crystal & space group & case & method & remark & result \\
\hline
wurtsalt ZnZrN2 & P3m1 & - & a photodiode's simulation (drift-diffusion, with HSE06's gap and AMSET on r²SCAN's bands) & for evenly absorbed light, since the calculation absorbs none & photodiode 3 dB bandwidth 12.67 GHz; photodiode saturation current density 10646.7 A/cm² \\
Sc4C3 & I-43d, No. 220 & wavelength: 850, thickness: 800, diameter: 10, bias: 2.8, gap: HSE06, bands: hse06, electron mobility: 120 & a photodiode's simulation (drift-diffusion from r²SCAN+rVV10 and HSE06, with an input set by hand) & with an input set by hand & photodiode 3 dB bandwidth 46.78 GHz; quantum efficiency η at λ = 850 nm 100 %; bandwidth-efficiency product 46.686 GHz; photodiode saturation current density 29837.5 A/cm² \\
Ba3Lu4O9 & R3 & - & a photodiode's simulation (drift-diffusion, with HSE06's gap and AMSET on r²SCAN's bands) & - & photodiode 3 dB bandwidth 1.76 GHz; bandwidth-efficiency product 1.76 GHz; photodiode saturation current density 358.0 A/cm²; quantum efficiency η at λ = 193 nm 100 % \\
ordered CdSe0.2S0.8 & Cmc2_1, No. 36 & wavelength: 850, thickness: 600, diameter: 5, bias: 1.2, gap: HSE06, bands: hse06 & a photodiode's simulation (drift-diffusion, with HSE06's gap and carriers and r²SCAN+rVV10's spectrum) & for evenly absorbed light, since the calculation absorbs none & photodiode 3 dB bandwidth 7.06 GHz; photodiode saturation current density 1912.2 A/cm² \\
MgZrN2 & I4_1/amd, No. 141 & - & a photodiode's simulation (drift-diffusion, with HSE06's gap and AMSET on r²SCAN's bands) & - & photodiode 3 dB bandwidth 10.95 GHz; bandwidth-efficiency product 10.10 GHz; photodiode saturation current density 11200.3 A/cm²; quantum efficiency η at λ = 430 nm 92 % \\
In2SeS2 & I4_1md, No. 109 & - & a photodiode's simulation (drift-diffusion, with HSE06's gap and AMSET on r²SCAN's bands) & - & photodiode 3 dB bandwidth 3.48 GHz; bandwidth-efficiency product 3.48 GHz; photodiode saturation current density 165.2 A/cm²; quantum efficiency η at λ = 355 nm 100 % \\
PbGeS3 & P2_1/c, No. 14 & - & a photodiode's simulation (drift-diffusion, with HSE06's gap and AMSET on r²SCAN's bands) & - & photodiode 3 dB bandwidth 0.78 GHz; bandwidth-efficiency product 0.78 GHz; photodiode saturation current density 95.1 A/cm²; quantum efficiency η at λ = 355 nm 100 % \\
lithium metagermanate (Li2GeO3) & Cmc2_1, No. 36 & - & a photodiode's simulation (drift-diffusion, with HSE06's gap and AMSET on r²SCAN's bands) & - & photodiode 3 dB bandwidth 5.75 GHz; bandwidth-efficiency product 5.75 GHz; photodiode saturation current density 318.3 A/cm²; quantum efficiency η at λ = 193 nm 100 % \\
Rb3BiO4 & R3c, No. 161 & wavelength: 295, thickness: 2000, diameter: 50, bias: 3, gap: HSE06, bands: semilocal & a photodiode's simulation (drift-diffusion, with HSE06's gap and AMSET on r²SCAN's bands) & - & photodiode 3 dB bandwidth 0.46 GHz; quantum efficiency η at λ = 295 nm 100 %; bandwidth-efficiency product 0.46 GHz; photodiode saturation current density 21.0 A/cm² \\
Al2Si2O7 & C2/c, No. 15 & - & a photodiode's simulation (drift-diffusion, with HSE06's gap and AMSET on r²SCAN's bands) & for evenly absorbed light, since the calculation absorbs none & photodiode 3 dB bandwidth 0.97 GHz; photodiode saturation current density 194.2 A/cm² \\
CuGa2AsS2 & I-4m2, No. 119 & wavelength: 355, thickness: 2000, diameter: 50, bias: 3, gap: HSE06, bands: hse06 & a photodiode's simulation (drift-diffusion, with HSE06's gap and carriers and r²SCAN+rVV10's spectrum) & - & photodiode 3 dB bandwidth 15.69 GHz; quantum efficiency η at λ = 355 nm 100 %; bandwidth-efficiency product 15.69 GHz; photodiode saturation current density 739.7 A/cm² \\
ilmenite-type MgGeO3 & R-3 & - & a photodiode's simulation (drift-diffusion, with HSE06's gap and AMSET on r²SCAN's bands) & - & photodiode 3 dB bandwidth 9.84 GHz; bandwidth-efficiency product 9.84 GHz; photodiode saturation current density 1112.7 A/cm²; quantum efficiency η at λ = 193 nm 100 % \\
AcAlO3 & Pm-3m, No. 221 & - & a photodiode's simulation (drift-diffusion, with HSE06's gap and AMSET on r²SCAN's bands) & for evenly absorbed light, since the calculation absorbs none & photodiode 3 dB bandwidth 5.56 GHz; photodiode saturation current density 3420.4 A/cm² \\
ZrSnTe4 & Cmc21 & wavelength: 620, thickness: 100, diameter: 5, bias: 1.2, gap: HSE06, bands: hse06 & a photodiode's simulation (drift-diffusion, with HSE06's gap and carriers and r²SCAN+rVV10's spectrum) & - & photodiode 3 dB bandwidth 101.95 GHz; quantum efficiency η at λ = 620 nm 84 %; bandwidth-efficiency product 85.2664 GHz; photodiode saturation current density 97424.8 A/cm² \\
Ca3AlSb3 & Pnma, No. 62 & - & a photodiode's simulation (drift-diffusion, with HSE06's gap and AMSET on r²SCAN's bands) & - & photodiode 3 dB bandwidth 3.03 GHz; bandwidth-efficiency product 3.03 GHz; photodiode saturation current density 167.3 A/cm²; quantum efficiency η at λ = 193 nm 100 % \\
chalcopyrite magnesium silicon arsenide & I-42d, No. 122 & - & a photodiode's simulation (drift-diffusion, with HSE06's gap and carriers and r²SCAN's spectrum) & for evenly absorbed light, since the calculation absorbs none & photodiode 3 dB bandwidth 67.40 GHz; photodiode saturation current density 29238.3 A/cm² \\
lead disulfide (PbS2) & R-3m, No. 166 & wavelength: 355, thickness: 2000, diameter: 80, bias: 5, gap: HSE06, bands: semilocal, permittivity: 17 & a photodiode's simulation (drift-diffusion from r²SCAN+rVV10 and HSE06, with an input set by hand) & with an input set by hand & photodiode 3 dB bandwidth 4.57 GHz; quantum efficiency η at λ = 355 nm 100 %; bandwidth-efficiency product 4.57 GHz; photodiode saturation current density 351.8 A/cm² \\
anticotunnite dirubidium sulfide & - & wavelength: 266, thickness: 1000, diameter: 30, bias: 2, gap: G0W0, bands: semilocal & a photodiode's simulation (drift-diffusion, with G0W0's gap and AMSET on r²SCAN's bands) & - & photodiode 3 dB bandwidth 5.08 GHz; quantum efficiency η at λ = 266 nm 100 %; bandwidth-efficiency product 5.08 GHz; photodiode saturation current density 592.8 A/cm² \\
lead uranate (PbUO4) & Pbcm, No. 57 & - & a photodiode's simulation (drift-diffusion, with HSE06's gap and AMSET on r²SCAN's bands) & - & photodiode 3 dB bandwidth 0.55 GHz; bandwidth-efficiency product 0.55 GHz; photodiode saturation current density 96.4 A/cm²; quantum efficiency η at λ = 248 nm 100 % \\
ZnHfN2 & P3m1, No. 156 & - & a photodiode's simulation (drift-diffusion, with HSE06's gap and AMSET on r²SCAN's bands) & for evenly absorbed light, since the calculation absorbs none & photodiode 3 dB bandwidth 12.81 GHz; photodiode saturation current density 13684.4 A/cm² \\
Ba2LaAg5Se6 & C2/m, No. 12 & - & a photodiode's simulation (drift-diffusion, with HSE06's gap and AMSET on r²SCAN's bands) & - & photodiode 3 dB bandwidth 0.91 GHz; bandwidth-efficiency product 0.91 GHz; photodiode saturation current density 79.8 A/cm²; quantum efficiency η at λ = 355 nm 100 % \\
AgCuInGaTe4 & I-4, No. 82 & - & a photodiode's simulation (drift-diffusion, with HSE06's gap and AMSET on r²SCAN's bands) & - & photodiode 3 dB bandwidth 10.14 GHz; bandwidth-efficiency product 10.14 GHz; photodiode saturation current density 1326.3 A/cm²; quantum efficiency η at λ = 355 nm 100 % \\
HfTeO5 & C2/c, No. 15 & - & a photodiode's simulation (drift-diffusion, with HSE06's gap and AMSET on r²SCAN's bands) & - & photodiode 3 dB bandwidth 1.26 GHz; bandwidth-efficiency product 0.66 GHz; photodiode saturation current density 428.7 A/cm²; quantum efficiency η at λ = 248 nm 52 % \\
LaSeI & Pmmn, No. 59 & wavelength: 193, thickness: 2000, diameter: 50, bias: 3, gap: HSE06, bands: hse06 & a photodiode's simulation (drift-diffusion, with HSE06's gap and carriers and r²SCAN's spectrum) & - & photodiode 3 dB bandwidth 0.94 GHz; quantum efficiency η at λ = 193 nm 100 %; bandwidth-efficiency product 0.94 GHz; photodiode saturation current density 51.5 A/cm² \\